Simulation summary

Formula, System, Functional, Remark, Relative energy with respect to the wurtzite phase [meV per formula unit]
zinc-blende Al0.75Sc0.25N co-doped with 8.33% Be on the cation sublattice and 8.33% O on the anion sublattice, "zero stress, one Al32Sc12Be4N44O4 special quasirandom structure (SQS)", r2SCAN+rVV10, not checked against measurements, 97.6
"Li/Al co-doped zinc-blende ZnO (8.33% Li and 8.33% Al, as fractions of cation sites)", "zero stress, one Zn40Li4Al4O48 special quasirandom structure (SQS)", r2SCAN+rVV10, not checked against measurements, -2.3
GaN in the NaCl (B1) structure containing 4.17% lithium and 4.17% niobium on the metal sites, "zero stress, one Ga44Li2Nb2N48 special quasirandom structure (SQS)", HSE06 on r2SCAN+rVV10 geometries, the same calculation in r2SCAN+rVV10 missed its lab check, 801.8
h-BN-like bulk AlN (layers kept flat) with 18.8% of the cations replaced by Mg and 6.25% of the N atoms removed for charge compensation, "zero stress, one Al39Mg9N45 special quasirandom structure (SQS)", HSE06 on r2SCAN+rVV10 geometries, not checked against measurements, 84.6
"Al0.67Sc0.33N with 8.33% of anion sites occupied by As, in the layered hexagonal form held flat", "zero stress, one Al32Sc16N44As4 special quasirandom structure (SQS)", HSE06 on r2SCAN+rVV10 geometries, not checked against measurements, 209.0
planar-constrained layered hexagonal phase of AlN with 2.08% of the cations replaced by Ti and 2.08% of the anions by C, "zero stress, one Al47TiCN47 special quasirandom structure (SQS)", DFT (PBEsol), not checked against measurements, 172.6
AlN in the NaCl (B1) structure containing 16.7% beryllium and 16.7% titanium on the metal sites, "zero stress, one Al32Be8Ti8N48 special quasirandom structure (SQS)", DFT-LDA, the same calculation in r2SCAN+rVV10 missed its lab check, 123.4
Mn-doped zinc-blende ZnO (25% of cations replaced), "zero stress, one Zn36Mn12O48 special quasirandom structure (SQS)", r2SCAN+rVV10, "not checked against measurements; an electronic state is unsure; a structure has almost no gap, so the k-mesh may be too coarse", 16.2
"In-substituted Zn0.67Mg0.33O in the zinc blende structure, 8.33% of cation sites, charge-balanced by empty cation sites (4.17% of cation sites)", "zero stress, one Zn26Mg16In4O48 special quasirandom structure (SQS)", DFT-LDA, not checked against measurements, 45.1
zinc blende ZnO with Sn on 2.08% of the cation sites and compensating vacancies on 2.08% of the cation sites, "stress-free, one quasi-random Zn46SnO48 cell", r2SCAN+rVV10, not checked against measurements, 27.1
rock salt AlN with Mg on 25% of the cation sites and Zr on 25% of the cation sites, "stress-free, one quasi-random Al24Mg12Zr12N48 cell", HSE06 on r2SCAN+rVV10 geometries, the same calculation in r2SCAN+rVV10 missed its lab check, -13.2
AlN in the NaCl (B1) structure containing 16.7% magnesium and 16.7% tin on the metal sites, "zero stress, one Al32Mg8Sn8N48 special quasirandom structure (SQS)", r2SCAN+rVV10, this method missed its lab check, 280.1
"strontium and tin co-doped GaN, hexagonal BN-like polymorph with planarity enforced, 4.17% and 4.17% of cation sites respectively", "zero stress, one Ga44Sr2Sn2N48 special quasirandom structure (SQS)", DFT-LDA, not checked against measurements, 448.1
"lithium and tantalum co-doped AlN, hexagonal BN-like polymorph with planarity enforced, 16.7% and 16.7% of cation sites respectively", "zero stress, one Al32Li8Ta8N48 special quasirandom structure (SQS)", r2SCAN+rVV10, not checked against measurements, 37.5
zinc blende GaN with Zn on 12.5% of the cation sites and W on 4.17% of the cation sites, "stress-free, one quasi-random Ga40Zn6W2N48 cell", DFT-LDA, not checked against measurements, 0.6
"zinc and titanium co-doped Al0.67Sc0.33N, hexagonal BN-like polymorph with planarity enforced, 8.33% and 8.33% of cation sites respectively", "zero stress, one Al24Sc16Ti4Zn4N48 special quasirandom structure (SQS)", DFT-LDA, not checked against measurements, 5.7